formula, case, method, remark, result
"amorphous Si2N2O with 1.7 NH2, 3.4 OH and 3.4 NH per nm²", "reaction O-H* + SiHCl3 → O-SiHCl2* + HCl, 1.18 nm² cell, gas at 10 Pa", transition-state theory on ωB97M-V//r2SCAN+rVV10, r2SCAN+rVV10 missed its lab check on sticking probabilities; includes a surface proton's move; its edge-sharing tetrahedra may be unusually reactive; one patch of a glass that a learned potential made; the slab has a lower form, "activation energy for reaction out of the adsorbed state from the Arrhenius equation at 250 °C 0.28 eV; common logarithm of the forward reaction rate coefficient (per second, from the adsorbed state) at 250 °C 9.8"
amorphous Al₂O₃ with 7.2 OH per 100 Å² of surface, "reaction [C6H13S]* + MoO2Cl2 → Cl* + [C6H13S]MoO2Cl at a full inhibitor layer of hexanethiol (bound by HexSH + OH* → C6H13S* + H2O; 4.5 per nm²), less one molecule per cell,, surface cell area 1.11 nm², p = 10 Pa", transition-state theory on optB88-vdW//r2SCAN+rVV10, "not checked against measurements; from a constrained structure, not a true saddle; one patch of a glass that a learned potential made; the products lie above the transition state; the slab has a lower form; the top may be a constrained point on the way into the layer; with estimated vibrations", "activation energy for reaction out of the adsorbed state from the Arrhenius equation at 400 °C 0.70 eV; common logarithm of the forward reaction rate coefficient (per second, from the adsorbed state) at 400 °C 7.1; log10 γ (γ = reaction probability per collision) at 400 °C -5.5"
clean NiAl (110) facet, "reaction Mo(CO)6 → Mo(CO)5* + CO*, surface cell area 0.92 nm², p = 10 Pa", transition-state theory on rev-vdW-DF2//r2SCAN+rVV10, this method missed its lab check on sticking probabilities, "activation energy for reaction out of the adsorbed state from the Arrhenius equation at 250 °C 0.02 eV; common logarithm of the forward reaction rate coefficient (per second, from the adsorbed state) at 250 °C 12.6; log10 of the reverse rate constant in s⁻¹ at 250 °C 1.7; log10 of the one-way (forward) rate per site in s⁻¹ at 250 °C, with no reverse reaction 1.8"
"amorphous Si3N4 with 4.3 NH2 and 4.3 NH per nm², carrying the product of Ru(tmm)(CO)3 → Ru(tmm)(CO)2* + CO", "reaction Ru(tmm)(CO)2* + H2 → Ru(tmm)(CO)2(H2) (which leaves the surface), surface cell area 1.16 nm², p = 10 Pa", transition-state theory on HSE06-D3(BJ)//r2SCAN+rVV10, not checked against measurements; a higher saddle may lie on the way; its edge-sharing tetrahedra may be unusually reactive; one patch of a glass that a learned potential made; the slab has a lower form, "activation energy for reaction out of the adsorbed state from the Arrhenius equation at 250 °C 1.05 eV; common logarithm of the forward reaction rate coefficient (per second, from the adsorbed state) at 250 °C 2.7; log10 of the reverse rate constant in s⁻¹ at 250 °C 5.8; log10 γ (γ = reaction probability per collision) at 250 °C -10.3"
amorphous Ta₂O₅ with 4.7 OH per 100 Å² of surface, "reaction O-H* + MoO2Cl2 → O-MoO2Cl* + HCl at a full inhibitor layer of butylphosphonic acid (bound by BuPO3H2 + OH* → PC4H10O3* + H2O; 4.7 per nm²), less one molecule per cell,, surface cell area 1.27 nm², p = 10 Pa", transition-state theory on HSE06-D3(BJ)//r2SCAN+rVV10, not checked against measurements; one patch of a glass that a learned potential made; the reference layer relaxed to a lower form; the slab has a lower form; with estimated vibrations, "activation energy for reaction out of the adsorbed state from the Arrhenius equation at 400 °C 1.96 eV; common logarithm of the forward reaction rate coefficient (per second, from the adsorbed state) at 400 °C -1.4; log10 of the reverse rate constant in s⁻¹ at 400 °C 6.8; log10 γ (γ = reaction probability per collision) at 400 °C -9.7"
NH₂-terminated α-cristobalite SiO₂(101) (4.9 NH₂/nm²), "reaction N-H* + SiMe3(NMe2) → N-SiMe3* + HNMe2 (SiMe3(NMe2) = (dimethylamino)trimethylsilane), surface cell area 1.63 nm², p = 10 Pa", transition-state theory on optB88-vdW//r2SCAN+rVV10, "r2SCAN+rVV10 missed its lab check on sticking probabilities; the slab has a lower form; the surface is metastable, as it has a lower form", "activation energy for reaction out of the adsorbed state from the Arrhenius equation at 250 °C 1.28 eV; common logarithm of the forward reaction rate coefficient (per second, from the adsorbed state) at 250 °C -1.9; log10 of the reverse rate constant in s⁻¹ at 250 °C -3.6; log10 γ (γ = reaction probability per collision) at 250 °C -12.2"
clean TiN (100) facet, "reaction [C2H2N3]* + Ru(tmm)(CO)3 → [C2H2N3]Ru(tmm)(CO)2* + CO (Ru(tmm)(CO)3 = tricarbonyl(trimethylenemethane)ruthenium) at a full inhibitor layer of 1,2,4-triazole (bound by triazole → C2H2N3* + ½ H2; 5.6 per nm²), surface cell area 1.78 nm², p = 10 Pa", transition-state theory on optB88-vdW//r2SCAN+rVV10, not checked against measurements; its electronic state is in doubt; with estimated vibrations, "activation energy for reaction out of the adsorbed state from the Arrhenius equation at 250 °C 1.07 eV; common logarithm of the forward reaction rate coefficient (per second, from the adsorbed state) at 250 °C 1.0; log10 of the reverse rate constant in s⁻¹ at 250 °C 8.0; log10 γ (γ = reaction probability per collision) at 250 °C -10.5"
amorphous HfO₂ with 6.7 OH per 100 Å² of surface, "reaction Hf(NMe2)4 → HfC8H24N4(H)* (in which the surface's O-H bond parts, with what it took from the surface in brackets; Hf(NMe2)4 = tetrakis(dimethylamido)hafnium) at a full inhibitor layer of acetylacetone (enol) (bound by Hacac + OH* → C5H7O2* + H2O; 3.3 per nm²), less one molecule per cell,, surface cell area 1.19 nm², p = 10 Pa", transition-state theory on ωB97M-V//r2SCAN+rVV10, "not checked against measurements; from a constrained structure, not a true saddle; one patch of a glass that a learned potential made; the top may be a constrained point on the way into the layer; with estimated vibrations", "activation energy for reaction out of the adsorbed state from the Arrhenius equation at 250 °C 0.38 eV; common logarithm of the forward reaction rate coefficient (per second, from the adsorbed state) at 250 °C 5.1; log10 of the reverse rate constant in s⁻¹ at 250 °C 11.5; log10 of the one-way (forward) rate per site in s⁻¹ at 250 °C, with no reverse reaction -2.7"